First-principles data

Compound, Symmetry, System, Functional, Average volume per atom [A^3/atom]
Sr3MgNb2O9, P-3m1, -, r2SCAN, 12.8
cesium platinum iodide Cs₄PtI₂, Cmmm, -, PBE, 66.9
LaZrBO5, C2/c, -, PBE, 12.5
OsLaPO, P4/nmm, -, r2SCAN, 17.5
copper manganese fluoride CuMnF₄, P1̄, -, r2SCAN+U, 11.5
Cs2GeSi, C2, -, r2SCAN, 40.4
AuAsTe, Pca2₁, -, r2SCAN+D4, 26.2
cesium vanadium chloride Cs₂VCl₆, I4/mmm, -, r2SCAN+U+rVV10, 28.7
scandium magnesium germanide ScMgGe, Pnma, -, r2SCAN, 19.5
intermetallic VAl, Cmmm, spin-paired calculation, r2SCAN, 14.0
intermetallic LaIr₂GaSn, P4/nmm, -, PBE, 20.7
strontium calcium vanadium nitride SrCaVN₃, C2/c, spin-paired calculation, r2SCAN, 14.9